First-principles data

According to CCSD(T) embedded in RPA+, a pair of cation and anion vacancies (Schottky defect) in rock-salt potassium hydride (remark: The program warned of cutoff_below_recommended; not checked against measurements) has a formation energy for well-separated, fully charged defects of 2.02 eV. At the r2SCAN meta-GGA level, TaCoIrPt in No. 47 shows a V_zz(Ir) of 4.93 ×10²¹ V/m², a quadrupole asymmetry parameter for iridium of 0.44, an Ir NQCC (absolute value) of 97.3 MHz and a highest Ir NQR frequency of 50.2 MHz. At the r2SCAN meta-GGA level, cubic zinc peroxide shows a polaron mass for electrons of 4.9 m_0. At the r2SCAN+SOC level, C16H20Br6N6O2Re in No. 2 shows an orbital moment μ_L of Re for spins parallel to [1 −0.25 0.21] of -0.056 μ_B and an orbital moment μ_L of Re for spins parallel to [−0.56 −0.15 1] of -0.058 μ_B. According to r2SCAN with hybrid band edges, an a-Sc0.9Ti0.1O1.55/GaN gate stack (remark: a learned potential made the glass; this method failed a lab check: barrier for electrons) has an electron injection barrier of 1.472 eV. At the r2SCAN+U+rVV10 level, Cs2NiI4 in P4/mmm shows a cell volume per atom of 50.1 A^3/atom. According to r2SCAN+rVV10, Zn2Sn2SbAs3 in C2 has an rms displacement of Sb along the a axis at 298 K of 0.100 angstrom, a root-mean-square displacement of antimony atoms along b at 298 K of 0.099 angstrom, a square root of the c-axis mean-square displacement (MSD) of Sb at 298 K of 0.100 angstrom, an rms displacement of As along the a axis at 298 K of 0.098 angstrom, a root-mean-square displacement of arsenic atoms along b at 298 K of 0.098 angstrom and a square root of the c-axis mean-square displacement (MSD) of As at 298 K of 0.098 angstrom. At the r2SCAN+rVV10 level, Cs2Hg2CrBr4 in No. 139 shows a V_zz(Hg) of -12.6 ×10²¹ V/m² and a quadrupole asymmetry parameter for mercury of 0.00. At the r2SCAN meta-GGA level, the 197Au Mössbauer spectrum of Rb3AuGe4 in Pmmn shows a gold quadrupole splitting Δ of -4.95 mm/s, a V_zz(Au) of -46.6 ×10²¹ V/m² and a quadrupole asymmetry parameter for gold of 0.11. At the r2SCAN with HSE06 band edges level, a barium-on-calcium antisite in Ba2CaTeO6 in No. 225 (at the defect's most favorable μ limit) (remark: further charges may be stable) shows a formation energy (E_F = E_g/2) of 1.20 eV. At the r2SCAN+SOC level, Rb2AgAsS4 in No. 2 shows a Seebeck coefficient at zero doping and 900 K with 1/τ(E) ∝ DOS(E) of -1028 uV/K. At the r2SCAN meta-GGA level, amorphous Sb5S73Te22 shows an ε_s of 8.712. According to r2SCAN meta-GGA, CaIrCu in Imma has an Ir NQCC (absolute value) of 402 MHz and a highest Ir NQR frequency of 201 MHz. At the r2SCAN meta-GGA level, Ca5PtGe2 in No. 140 shows a V_zz(Pt) of -1.87 ×10²¹ V/m² and a quadrupole asymmetry parameter for platinum of 0.00. According to r2SCAN meta-GGA, CsIrP4O12 in No. 4 has an Ir NQCC (absolute value) of 79.5 MHz and a highest Ir NQR frequency of 39.9 MHz. According to r2SCAN meta-GGA, BaAuPuS3 in Cmcm has a V_zz(Au) of -15.6 ×10²¹ V/m² and a quadrupole asymmetry parameter for gold of 0.68.